[HSE06 on r2SCAN+rVV10 geometries] RP Sr₄Ti₃O₁₀, (001) film at +1% biaxial strain, space group Fmm2 (remark: not checked against measurements): theoretical bandgap = 3.4 eV
[LDA] Mg-doped rocksalt Al₀.₆₇Sc₀.₃₃N with 12.5% cation substitution and charge-compensating vacancies on 4.17% of the nitrogen sites, stress-free, one quasi-random Al26Sc16Mg6N46 cell (remark: the same calculation in HSE06 missed its lab check): theoretical bandgap (counting any defect levels) = 0.9 eV
[LDA] calcium-doped Hf₀.₅Zr₀.₅O₂, monoclinic P21/c polymorph, 6.25% cation-site substitution, 3.12% of O sites vacant as compensation, stress-free, one quasi-random Hf15Zr15Ca2O62 cell (remark: not checked against measurements): theoretical bandgap (counting any defect levels) = 3.7 eV
[HSE06 on r2SCAN+rVV10 geometries] tetragonal (P42/nmc) HfO₂ co-doped with 6.25 at.% Gd and 6.25 at.% Nb (cation basis), stress-free, one quasi-random Hf28Gd2Nb2O64 cell (remark: not checked against measurements; the tetragonal cell is distorted, and is tetragonal only on average; 4f levels left out): theoretical bandgap (counting any defect levels) = 4.9 eV
[HSE06 on r2SCAN+rVV10 geometries] m-phase HfO₂ with P21/c symmetry, clamped to the polar phase's (111) plane at -2% biaxial strain, in its own lowest orientation (remark: not checked against measurements; the monoclinic phase is strongly distorted): theoretical bandgap = 6.3 eV
[LDA] zinc blende AlN with Ga on 33.3% of the cation sites, stress-free, one quasi-random Al32Ga16N48 cell (remark: the same calculation in HSE06 missed its lab check): theoretical bandgap (counting any defect levels) = 3.2 eV
[HSE06] Pca2₁ Hf₀.₅Zr₀.₅O₂ with 6.25% Yb on cation sites, compensated by vacancies on 1.56% of O sites, stress-free, one quasi-random Hf15Zr15Yb2O63 cell (remark: not checked against measurements; 4f levels left out): theoretical bandgap (counting any defect levels) = 5.0 eV
[HSE06 on r2SCAN+rVV10 geometries] Pca2₁ HfO₂ with 3.12% Be on cation sites, compensated by vacancies on 1.56% of O sites, stress-free, one quasi-random Hf31BeO63 cell, uniform polarization reversal through the tetragonal structure (remark: the tetragonal structure is distorted): theoretical bandgap (at the transition state) = 6.0 eV
[r2SCAN] monoclinic (P21/c) ZrO2 with La on 12.5% of the cation sites and Ta on 12.5% of the cation sites, stress-free, one quasi-random Zr24La4Ta4O64 cell (remark: not checked against measurements): theoretical bandgap (counting any defect levels) = 3.7 eV
[HSE06 on r2SCAN+rVV10 geometries] Pca2₁ ZrO₂ with 6.25% La on cation sites, compensated by vacancies on 1.56% of O sites, stress-free, one quasi-random Zr30La2O63 cell (remark: not checked against measurements): theoretical bandgap (counting any defect levels) = 4.9 eV
[HSE06 on r2SCAN+rVV10 geometries] tetragonal (P42/nmc) Hf0.5Zr0.5O2 with Sn on 12.5% of the cation sites, stress-free, one quasi-random Hf14Zr14Sn4O64 cell (remark: not checked against measurements): theoretical bandgap (counting any defect levels) = 5.5 eV
[HSE06 on r2SCAN+rVV10 geometries] m-phase Hf₀.₅Zr₀.₅O₂ (P21/c) with a titanium content of 6.25% of all cations, clamped to the polar phase's (111) plane at +3% biaxial strain, in its own lowest orientation, one quasi-random Hf15Zr15Ti2O64 cell (remark: not checked against measurements): theoretical bandgap (counting any defect levels) = 4.8 eV
[HSE06 on r2SCAN+rVV10 geometries] antipolar orthorhombic Pbca ZrO₂ with cation fractions of 6.25% indium and 6.25% tantalum, stress-free, one quasi-random Zr28In2Ta2O64 cell (remark: not checked against measurements): theoretical bandgap (counting any defect levels) = 5.3 eV
[LDA] stack of MoS2, MoS2 and WS2 (bottom to top) in AbA CaC BcB stacking, sites lettered from the bottom, anions in capitals, strained to a common lattice (remark: not checked against measurements): theoretical bandgap = 1.0 eV
[HSE06 on r2SCAN+rVV10 geometries] O-site-substituted TiO₂ of α-PbO₂ type containing 1 S per 8-formula-unit cell, stress-free, space group P1 (remark: not checked against measurements; functionals give different forms of the α-PbO2-type cell; the α-PbO2-type cell's phonons weren't tested): theoretical bandgap = 3.2 eV
[HSE06 on r2SCAN+rVV10 geometries] 180° (100) wall between ferroelectric domains of Pca21 orthorhombic Zr₀.₇₅Hf₀.₂₅O₂, with the tetragonal pattern kept and the polar layers in register, cations ordered with one Hf in each 12-atom cell (remark: not checked against measurements): theoretical bandgap (of a single domain, on the supercell's k-mesh) = 5.6 eV, theoretical bandgap (with the walls, on the supercell's k-mesh) = 5.4 eV, ΔEv (relative to single domain) = 0.09 eV, change in conduction band minimum from the single-domain value = -0.11 eV
[HSE06 on r2SCAN+rVV10 geometries] NaCl-type AlN with 16.7% Mg and 16.7% Ti substitution on the cation sublattice, stress-free, one quasi-random Al32Mg8Ti8N48 cell (remark: this method missed its lab check): theoretical bandgap (counting any defect levels) = 2.1 eV
[HSE06] wz-GaN with Ge and compensating vacancies on 18.8% and 6.25% of the cation lattice sites, respectively, stress-free, one quasi-random Ga36Ge9N48 cell (remark: this method missed its lab check): theoretical bandgap (counting any defect levels) = 2.5 eV
[DD-PBE0 on r2SCAN+rVV10 geometries] rutile-structured TiO₂ with 1 barium substituted for titanium and 2 interstitially incorporated hydrogen per 8 formula units, lowest arrangement found, stress-free, space group Cm (remark: not checked against measurements; the rutile cell is partly reconstructed): theoretical bandgap = 4.3 eV
[HSE06] Na and In co-doped wurtzite ZnO (8.33% and 8.33% of cation sites, respectively), stress-free, one quasi-random Zn40Na4In4O48 cell (remark: this method missed its lab check): theoretical bandgap (counting any defect levels) = 2.1 eV
[HSE06 on r2SCAN+rVV10 geometries] wz-GaN with a cation-site Lu concentration of 16.7%, (0001) film at -1% biaxial strain, one quasi-random Ga40Lu8N48 cell, lowest unconstrained path found for polarization reversal in 48 formula units: theoretical bandgap (at the transition state) = 3.0 eV
[HSE06 on r2SCAN+rVV10 geometries] bulk tetragonal (P4mm) PbTiO3, at -2% biaxial strain in its (001) plane (remark: not checked against measurements): theoretical bandgap = 3.0 eV
[r2SCAN+rVV10] (101) wall between head-to-tail 90° domains in the polar o-phase (Pca21) of Hf₀.₇₅Zr₀.₂₅O₂, a twin that exchanges a and c, by the operation (c,-b,a), cations ordered with one Zr in each 12-atom cell (remark: not checked against measurements): theoretical bandgap (of a single domain, on the supercell's k-mesh) = 4.7 eV, theoretical bandgap (with the walls, on the supercell's k-mesh) = 4.3 eV, ΔEv (relative to single domain) = 0.30 eV, change in conduction band minimum from the single-domain value = -0.04 eV, size of the potential step across the wall = 0.23 eV
[PBEsol] polar orthorhombic (Pca21) Hf0.5Zr0.5O2 with La on 6.25% of the cation sites, Ti on 3.12% of the cation sites and compensating vacancies on 1.56% of the O sites, stress-free, one quasi-random Zr15Hf14La2TiO63 cell (remark: not checked against measurements): theoretical bandgap (counting any defect levels) = 3.0 eV
[HSE06 on r2SCAN+rVV10 geometries] tetragonal (P42/nmc) HfO₂ co-doped with 6.25 at.% Al and 6.25 at.% Ta (cation basis), clamped to the polar phase's (001) plane at 0% biaxial strain, in its own lowest orientation, one quasi-random Hf28Al2Ta2O64 cell (remark: not checked against measurements; the tetragonal cell is distorted, and is tetragonal only on average): theoretical bandgap (counting any defect levels) = 5.5 eV
[HSE06 on r2SCAN+rVV10 geometries] charge-compensated Al/Ti co-doped polar orthorhombic HfO₂ (Pca2_1) with Al on 6.25% and Ti on 3.12% of cation sites and vacancies on 1.56% of O sites, stress-free, one quasi-random Hf29Al2TiO63 cell, uniform polarization reversal with oxygen crossing the cation planes, through Pbcm: theoretical bandgap (at the transition state) = 4.8 eV
[r2SCAN+rVV10] 180° domain wall on the (31-40) plane in wurtzite CuI, an IDB* with a kink every 3½ cells, whose step moves those kinks, at -3% biaxial strain across the polar axis (remark: not checked against measurements; small changes of the gap are unreliable): theoretical bandgap (of a single domain, on the supercell's k-mesh) = 1.7 eV, theoretical bandgap (with the walls, on the supercell's k-mesh) = 1.7 eV, ΔEv (relative to single domain) = -0.05 eV, change in conduction band minimum from the single-domain value = -0.10 eV
[HSE06 on r2SCAN+rVV10 geometries] Pca2₁ ZrO₂ with 3.12% Mg on cation sites, compensated by vacancies on 1.56% of O sites, (001) film at -3% biaxial strain, one quasi-random Zr31MgO63 cell, uniform polarization reversal with oxygen crossing the cation planes, through Pbcm: theoretical bandgap (at the transition state) = 5.2 eV
[HSE06 on r2SCAN+rVV10 geometries] wz-ZnO with a cation-site Be concentration of 25%, (0001) film at +2% biaxial strain, one quasi-random Zn36Be12O48 cell (remark: this method missed its lab check): theoretical bandgap (counting any defect levels) = 3.4 eV
[HSE06] m-phase HfO₂ (P21/c) with a silicon content of 6.25% of all cations, stress-free, one quasi-random Hf30Si2O64 cell (remark: not checked against measurements): theoretical bandgap (counting any defect levels) = 5.9 eV
[HSE06] ZrO₂:(Al,F) in the polar Pca2₁ phase, 12.5% cation-site Al and 6.25% anion-site F, stress-free, one quasi-random Zr28Al4O60F4 cell (remark: not checked against measurements; the polar phase is strongly distorted; a more distorted form of the stress-free polar phase is lower): theoretical bandgap (counting any defect levels) = 5.8 eV
[HSE06 on r2SCAN+rVV10 geometries] wurtzite GaN with Zn on 8.33% of the cation sites and Si on 8.33% of the cation sites, stress-free, one quasi-random Ga40Zn4Si4N48 cell (remark: this method missed its lab check): theoretical bandgap (counting any defect levels) = 2.9 eV